Simulation summary

| Crystal | Space group | Case | Functional | Remark | Result |
|---|---|---|---|---|---|
| H solute at the Σ3 (112)[1-10] STGB in fcc Cu | - | one solute atom per 0.63 nm² | r²SCAN | not checked against measurements | free-surface segregation energy from an interstitial site in bulk Cu (negative if bound) (solute at its most stable site on either fracture surface) -0.81 eV |
| diamond (carbon) | - | substitutional vanadium | HSE | this method missed its lab check | highest stable charge 1 e; lowest stable charge -1 e |
| (H2)_i in a-InZnO (In:Zn = 1:2) | - | Fermi level at the conduction band minimum, against H2 gas | HSE06 (relaxed in HSE06) | a learned potential made the glass; not checked against measurements | standard deviation over sites beside voids of the formation energy (charge 0, where H2 stays whole) 0.15 eV |
| GeH2(CF3) → GeH(CF3) + H (gas phase) | - | - | r²SCAN-D4//ωB97X-D3(BJ) | not checked against measurements | bond dissociation energy at 0 K 2.47 eV |
| Mo(NH)Cl3* decomposition to Mo(NH)Cl2* + Cl* over Mo/N-terminated β-Mo2N(001) | - | - | RPBE//rev-vdW-DF2 | the program warned about an electronic state | activation barrier from the adsorbed reactant 0.46 eV |
| InGaZnO4 | P2/m | Se on O's site, with its cations ordered, on the O site with 2 Ga + 2 Zn neighbours at a mean 2.03 Å, net spin 0 μB at charge +2 and 1 μB at charge +1 | HISS | one charge is never the lowest (negative U); such values missed their lab check | relaxation energy (charge +2, from the geometry of charge +1) 2.20 eV |
| the reaction Al(CH3CH(CH2)CH3)I2* → AlI2* + CH3CH(CH2)CH3* on Al/Sc-terminated Al3Sc(111) | - | - | RPBE//rev-vdW-DF2 | - | activation barrier from the adsorbed reactant 1.18 eV; energy of the transition state relative to the gas-phase reactant 0.22 eV |
| gas-phase protolysis Ru(CH3)Cp(CO)2 + N2H4 → Ru(NH2NH)Cp(CO)2 + CH4 | - | - | transition-state theory with Eckart tunneling on r²SCAN-D4//ωB97X-D3(BJ) | the same calculation in ωB97M-V missed its lab check on rates | log10 of the rate constant in cm³ molecule⁻¹ s⁻¹ (100 °C, high-pressure limit) -34.7; log10 of the rate constant in cm³ molecule⁻¹ s⁻¹ (200 °C, high-pressure limit) -30.7; log10 of the rate constant in cm³ molecule⁻¹ s⁻¹ (300 °C, high-pressure limit) -27.9; log10 of the rate constant in cm³ molecule⁻¹ s⁻¹ (400 °C, high-pressure limit) -25.9 |
| GeSi3 | P-4m2 | Cd on Ge's site, an ordered alloy | HSE | - | distance from the Cd atom to its nearest neighbour, Si (charge 0) 2.47 Å; displacement of the Cd atom from the lattice site (charge 0) 0.09 Å; distance from the Cd atom to its nearest neighbour, Si (charge -1) 2.48 Å; displacement of the Cd atom from the lattice site (charge -1) 0.05 Å; distance from the Cd atom to its nearest neighbour, Si (charge -2) 2.48 Å; displacement of the Cd atom from the lattice site (charge -2) 0.01 Å |
| β-phase Si3N4(0001) with surface group densities of 6.0 nm⁻² (NH2) and 6.0 nm⁻² (NH) | - | reaction N-H* + WCl5 → N-WCl4* + HCl (first ligand exchange), 1.50 nm² cell | rev-vdW-DF2//r²SCAN+rVV10 | r2SCAN+rVV10 missed its lab check on barriers; a lower path may exist; includes a rearrangement after desorption | overall barrier (largest rise from any state to a later one, desorption included) 0.54 eV |
| acetylacetone (enol) adsorbed on bare monoclinic HfO2(001) | - | coverage 0.95 per nm², reacted: split into C5H7O2 (on Hf) and H (on O), 1 O-H bond opened | r²SCAN+rVV10 | the surface is metastable, as it has a lower form; other products may be lower | reactive adsorption energy from the gas (negative if exothermic) -4.17 eV |
| D022 VNi3 | - | (001) top surface, current along [100], single crystal with fully diffuse surfaces | r²SCAN + a Boltzmann size-effect model | not checked against measurements; its bulk resistivity comes from a calculation that missed its lab check | square-wire resistivity at 295 K (5 nm wide) 33.6 μΩ cm; square-wire resistivity at 295 K (10 nm wide) 24.2 μΩ cm; square-wire resistivity at 295 K (20 nm wide) 19.0 μΩ cm |
| bare Co(0001) | - | C atom (bonded to O and 2 C, and to Co of the surface; one of 2 alike) of intact adsorbed acetylacetone (enol), coverage 1.19 per nm² | RPBE ΔSCF on r²SCAN+rVV10 geometries | its lab check passed, but had no case like this | core-level C 1s binding energy (from the Fermi level, calibrated to one measured line) 285.40 eV |
| amorphous Al2O3 with 7.2 OH/nm² | - | reaction [CH3O3S]* + MoO2Cl2 → Cl* + [CH3O3S]MoO2Cl at a full inhibitor layer of methanesulfonic acid (bound by MeSO3H + OH* → CH3SO3* + H2O; 3.6 per nm²), 1.11 nm² cell | optB88-vdW//r²SCAN+rVV10 | not checked against measurements; from a constrained structure, not a true saddle; one patch of a glass that a learned potential made; the slab has a lower form; the true top may be higher | transition-state energy (relative to the separated reactants) -0.01 eV; activation barrier (from the adsorbed state) 0.92 eV |
| subsurface interstitial H under the Si-terminated MnP-type RhSi(011) surface | - | axes b < a < c, 1.3 H atoms/nm², most stable site up to 2.15 Å deep | rev-vdW-DF2 | - | largest displacement of a host atom 0.11 Å; strain energy of the host lattice 0.12 eV |
| electron-induced ion-pair dissociation of gaseous RuBr2(CO)2 into CO⁺ and RuBr2(CO)⁻ | - | - | CCSD(T)//ωB97X-D3(BJ) | not checked against measurements | thermochemical threshold energy at 0 K 12.33 eV |
| the reaction acac* + NH3* → Hacac* + NH2* on Ni(111) | - | Hacac: acetylacetone (enol), acac: acetylacetonate | harmonic transition-state theory on RPBE//rev-vdW-DF2 | - | log10 of the forward rate constant in s⁻¹ (200 °C, per site at unit coverages) 2.0; log10 of the forward rate constant in s⁻¹ (300 °C, per site at unit coverages) 3.7; log10 of the forward rate constant in s⁻¹ (400 °C, per site at unit coverages) 5.0; log10 of the backward rate constant in s⁻¹ (300 °C, per site at unit coverages) 8.6 |
| the reaction Rh(cod)(Cp)* → Rh(cyclo[CH2CH2CHCHCH2CHCHCH])(Cp)* + H* on Rh(111) | - | cod: 1,5-cyclooctadiene | harmonic transition-state theory on rev-vdW-DF2 | this method missed its lab check on barriers; a bond is so stretched that an adsorbate may be little more than its pieces | log10 of the backward rate constant in s⁻¹ (300 °C, per site at unit coverages) -7.7 |
| clean (0001) facet of Ru | - | HfCl4 adsorbed on a full inhibitor layer of pentanenitrile (bound by BuCN → C5H8N* + ½ H2; 2.5 per nm²), less one molecule per cell,, 1.57 nm² cell | transition-state theory on rev-vdW-DF2//r²SCAN+rVV10 | not checked against measurements; with estimated vibrations | Arrhenius activation energy of molecular desorption (250 °C) 2.98 eV; log10 of the rate constant of molecular desorption in s⁻¹ (150 °C) -17.9; log10 of the rate constant of molecular desorption in s⁻¹ (250 °C) -11.1; log10 of the rate constant of molecular desorption in s⁻¹ (350 °C) -6.5 |
| TS geometry for migration of atomic carbon into the PtSi(011) surface terminated by Si | - | axes b < a < c, 1.3 C atoms/nm², between its most stable site up to 2.37 Å deep and that 2.37 to 4.73 Å deep | rev-vdW-DF2 | - | vibrational frequency of C in the fixed host (lower of two modes across the path) 515 cm⁻¹; vibrational frequency of C in the fixed host (higher of two modes across the path) 733 cm⁻¹ |
| wurtzite GaN with Sb on 33.3% of the cation sites | - | stress-free, one quasi-random Ga32Sb16N48 cell | HSE06 on r²SCAN+rVV10 geometries | this method missed its lab check | calculated band gap (counting any defect levels) 1.16 eV |
| an adlayer of CH2CHCH2 on Mo(110) | - | 1.12 nm² cell | rev-vdW-DF2 | a forced packing, past saturation | mean formation energy per adsorbate (6.2 per nm², against CH4(g) and H2(g)) 2.49 eV; mean formation energy per adsorbate (7.1 per nm², against CH4(g) and H2(g)) 2.88 eV |
| wurtzite gallium mononitride | - | migration of the Ge_{Ga}–Vac_{Ga} pair, path: the lowest for long-range travel within one plane, charge -2 | GGA-PBEsol | a rival form or path lies close; not checked against measurements | lowest principal value of the saddle's elastic dipole less the ground state's orientation average (positive if it expands the crystal) -12.4 eV; middle principal value of the saddle's elastic dipole less the ground state's orientation average (positive if it expands the crystal) -5.7 eV; highest principal value of the saddle's elastic dipole less the ground state's orientation average (positive if it expands the crystal) 4.3 eV |
| hydrogen–strontium neutral-atom pair in isolation | - | lowest electronic state found, the interaction energy over the bare nuclei's repulsion | scalar-relativistic r²SCAN | not checked against measurements | screening function (0.25 Å apart) 0.229; screening function (0.3 Å apart) 0.189; screening function (0.35 Å apart) 0.159; screening function (0.4 Å apart) 0.136; screening function (0.45 Å apart) 0.116; screening function (0.5 Å apart) 0.0992 |
| gaseous MoOF | - | name: fluorooxomolybdenum | B2GP-PLYP-D3(BJ)//ωB97X-D3(BJ) | not checked against measurements | vertical ionization energy 8.52 eV; adiabatic ionization energy 8.42 eV; vertical electron affinity 1.22 eV; adiabatic electron affinity 1.29 eV; anion vertical detachment energy 1.31 eV |
| gas-phase dissociative ionization e⁻ + TaCl3(OiPr) → TaCl3⁺ + OiPr + 2 e⁻ | - | - | B2GP-PLYP-D3(BJ)//ωB97X-D3(BJ) | not checked against measurements | thermochemical threshold energy at 0 K 12.30 eV |
| amorphous In2O3 | - | In atom (bonded to 6 O; 3.39 Å from the defect) at an O vacancy holding one H (charge -1; as H on metal; the missing O was bonded to 3 In; nearest metals In at 1.4 Å, In at 1.9 Å, In at 2.3 Å, In at 3.1 Å and In at 3.8 Å) | HSE06 on r²SCAN geometries | such values missed their lab check, which had only other elements; a learned potential made the glass; metals trap two of the electrons, and in HSE06 such forms are almost never as stable as charge +1 | quadrupole coupling C_Q of ¹¹⁵In 287 MHz |
| Mn_3 on monolayer h-BN | - | unreacted with the surface | GGA-PBEsol | the same calculation in r2SCAN+rVV10 missed its lab check | energy of the heaped or upright form less the flat-lying form -0.44 eV |
| hydroxylated monoclinic ZrO2 (-111) surface with a bridging OH density of 4.5 nm⁻² | - | reaction O-[C3H9Si]* + Hf(NMe2)4 → O-Hf(NMe2)3* + [C3H9Si]NMe2 (Hf(NMe2)4 = tetrakis(dimethylamido)hafnium) at a full inhibitor layer of (dimethylamino)trimethylsilane (bound by SiMe3(NMe2) + H* → SiC3H9* + C2H7N; 3.0 per nm²), less one molecule per cell,, 1.33 nm² cell, gas at 10 Pa | transition-state theory on ωB97M-V//r²SCAN+rVV10 | not checked against measurements; from a constrained structure, not a true saddle; with estimated vibrations | log10 of the rate constant of the reaction from the adsorbed state in s⁻¹ (250 °C) -5.4 |
| argutite (germanium(IV) oxide) | - | vacant O site (VO), charge +1, spin 1/2, about C2v symmetry, nucleus: O with 3 Ge at 1.86 to 1.95 Å, 1.86 Å from the atom with the most spin | HSE | this charge is never the stable one | isotropic ¹⁷O hyperfine coupling a -146 MHz; axial ¹⁷O hyperfine coupling b (A∥ = a + 2b) -14.5 MHz; quadrupole coupling eQVzz/h of ¹⁷O 9.09 MHz; field-gradient asymmetry η 0.03; net spin on the atom (in its Voronoi cell) 0.098 electrons; net s spin on the atom (in its PAW sphere) 0.016 electrons |
| bcc elemental magnesium | - | - | r²SCAN + Boltzmann transport | the phonons aren't converged; the lattice has imaginary phonons at 295 K in one or more functionals | phonon-limited resistivity at 295 K 6.09 μΩ cm; phonon-limited resistivity at 373 K 7.77 μΩ cm; phonon-limited resistivity at 673 K 14.1 μΩ cm |
| aqueous cleavage of the Hf-N bond of Hf(NH2)3-NHHf(NH2)3 (a cluster model of a nitrogen-rich nitride of Hf) by water | - | 3 further explicit waters, in pure water, hydrolysis | LC-ωPBE-D3(BJ)/SMD//B3LYP-D4 | this method missed its lab check; the change with temperature is unreliable; the metal has fewer neighbors than in many solids, so may react far more easily than its film; the metal may hold too few waters; ωB97M-V's barriers on metals are below measured ones; forms with a further bridge, which can be much lower, were left out | log10 of the Eyring rate per bond in s⁻¹ (80 °C, in pure water) 4.3; log10 of the Eyring rate per bond in s⁻¹ (160 °C, in pure water) 5.8 |